HISS run on α-quartz silica (P3221), Fe_i defect, total magnetic moment 4 μB for q = +2 and 3 μB for q = +1 (remark: a real capture probably passes through an excited state; one vibration describes it poorly; such barriers missed their lab check, and real ones can be far lower) finished: Marcus activation energy for electron capture by the defect in charge state +2 = 2.50 eV, activation barrier for capture of a hole at charge +1, Marcus model = 2.21 eV
r2SCAN-D4//ωB97X-D3(BJ) run on gas-phase dissociative ionization e⁻ + IrCp(CO)(SMe2) → Ir(CO)(SMe2)⁺ + Cp + 2 e⁻ (remark: not checked against measurements; a ground state's spin is unsure) finished: thermochemical threshold at 0 K = 10.79 eV